{"compound": "amorphous ZrSiO4", "system": "reaction Si-O + H2 → Si-H + H-O of one molecule with one Si-O bond, at one 1.64 Å bond picked as typical, with the attacked Si bonded to 4 O, and the leaving O to 2 Si at an angle of 120° to the bond", "method": "r2SCAN+rVV10", "remark": "a learned potential made the glass; other bonds change too", "reaction-energy zero-point correction ΔZPE (free gas and pristine glass as reference) [eV]": 0.25}